With r2SCAN+U, we obtain for CsEuMnO3 in Cmcm a nearest neighbours (Mn–O) of 1.95 Å, a nearest neighbours (Eu–O) of 2.36 Å and a nearest neighbours (Cs–O) of 3.20 Å.

Calculations on Ti5Mn4In in P4/mmm with DFT-r2SCAN yield a nearest neighbours (Ti–Mn) of 2.53 Å and a nearest neighbours (Ti–In) of 2.95 Å.

With DFT-r2SCAN, we obtain for Zn2AsCl in I-42d a nearest neighbours (Zn–As) of 2.36 Å and a nearest neighbours (Zn–Cl) of 2.61 Å.

Calculations on YIn2GaBr6 in R3 with r2SCAN+rVV10 yield a nearest neighbours (Y–Br) of 2.78 Å, a nearest neighbours (Ga–Br) of 3.01 Å and a nearest neighbours (In–Br) of 3.28 Å.

Calculations on Cu2FeTi3(PO4)6 in P1 with r2SCAN+U yield a nearest neighbours (P–O) of 1.51 Å, a nearest neighbours (Ti–O) of 1.87 Å, a nearest neighbours (Fe–O) of 1.92 Å and a nearest neighbours (Cu–O) of 1.94 Å.

Calculations on C12H12CuN2O8 in P-1 with r2SCAN+rVV10 yield a nearest neighbours (H–O) of 0.97 Å, a nearest neighbours (H–C) of 1.08 Å, a nearest neighbours (C–O) of 1.24 Å, a nearest neighbours (N–C) of 1.33 Å and a nearest neighbours (Cu–O) of 1.95 Å.

Calculations on La6Co2Ru in C2/m with DFT-r2SCAN yield a nearest neighbours (La–Co) of 2.59 Å and a nearest neighbours (La–Ru) of 2.80 Å.

Calculations on ScMgZn4 in P6/mmm with DFT-r2SCAN yield a nearest neighbours (Zn–Zn) of 2.51 Å, a nearest neighbours (Sc–Zn) of 2.91 Å and a nearest neighbours (Mg–Zn) of 2.98 Å.